Simulation summary

Compound  Functional  Remark  Interfacial cleavage energy [J m-2]  Interfacial work of adhesion (bounded above by 2γ of the metal) [J m-2]  Equilibrium wetting angle θ_eq [degrees]
Re(0001) on AlN(11−20) (wurtzite structure)  r2SCAN+rVV10  this method failed its lab check  2.29  2.29  107